First-principles data

Task: estimate the TASK result for V_O near the a-Al2O3/a-SiO2 interface (2.6 Å into the amorphous Al2O3 from interface 1, at a site bonded to 3 Al) (remark: one site in one model; a nearby site is lower; a lower state of another sort isn't counted; not converged with the cell's size; a lower structure may be missing; the same calculation in HSE06 missed its lab check).
Answer: (+2/+1) charge transition level above the a-Al2O3 VBM 2.33 eV